DFT results

Co2Ta5NbS12 (P321); LAK (remark: doubtful: it includes the strain energy of another functional's geometry); formation energy referenced to the P6322 phases of CoTa3S6 and CoNb3S6: -1.508 meV/atom